Calculated properties

formula  space group  case  theory  remark  result
ferroelectric orthorhombic HfO2  -  interstitial Ag  r2SCAN with HSE06 band edges  further charges may be stable  (3+/2+) defect level above the top of the valence band 0.87 eV; (3+/2+) defect level below the bottom of the conduction band 5.21 eV; (2+/+) defect level above the top of the valence band 1.38 eV; (2+/+) defect level below the bottom of the conduction band 4.71 eV; (+/-) defect level above the top of the valence band 4.33 eV; (+/-) defect level below the bottom of the conduction band 1.76 eV
α-Al2O3  -  C incorporated on the Al sublattice next to Mg incorporated on the Al sublattice  HSE06  shallow levels aren't counted  highest charge state in which the defect is stable 3 e
LaCa2SbO6(010) surface  P21/c  O-terminated, with O and O beneath  r2SCAN  -  Δz of surface O (positive away from the slab center) -0.54 angstrom
ZnGaInO4  P2/m  antisite Zn on the Ga sublattice next to an In vacancy defect, ordered alloy structure  HSE06  Zn_Ga–v_In can rearrange into a lower defect  total magnetization for charge state q = -3 1 μB
SiSeS  C2/m  P incorporated on the Si sublattice, growth conditions giving the lowest defect formation energy  r2SCAN+rVV10 with HSE06 band edges  -  formation energy for E_F in the middle of the band gap 1.16 eV
Nb3Se4  P63/m  -  r2SCAN  -  closest Nb–Se contact distance 2.59 angstrom
Cu2BaSe2  Pnma  Ni incorporated on the Cu sublattice, Wyckoff position 4c at (0.08, 0.25, 0.46)  r2SCAN with HSE06 band edges  -  unpaired-spin count for q = +1 2; unpaired-spin count for q = 0 1; unpaired-spin count for q = -1 0.00
Sn2Bi2S5  P-3m1  -  r2SCAN+rVV10  -  volume 25.3 Å³ per atom
ZnGeAsP(011) surface  I212121  terminated by half a plane of As, with Zn beneath  r2SCAN  -  calculated electronic band gap of the surface 0.78 eV
KBrO4  Pnma  (100) surface, ending in O over K, from the bulk band edges  HSE06  -  electron affinity (EA) 2.80 eV
skippenite (Bi2TeSe2)  R-3m  Bi and Te on each other's sites, charge: 0  r2SCAN+rVV10  -  antisite pair formation energy (nearby sites) 2.27 eV
Ba4BiSbO8  Cmmm  Bi and Sb on each other's sites, charge: 0  r2SCAN  Another defect let the crystal relax to a form that is 3 meV per atom lower, so the crystal is unstable at 0 K  antisite pair formation energy (nearby sites) 1.18 eV